{"formula": "MoSe8W3", "sg": "Pmm2", "case": "(010) biaxial strain, ε∥ = +4.5%, ε⊥ = 0", "xc": "PBE+D3(BJ)", "mean distance to the nearest neighbour [Å]": 2.565, "shortest distance from Mo to its first shell of neighbours [Å]": 2.564, "longest distance from Mo to its first shell of neighbours [Å]": 2.571}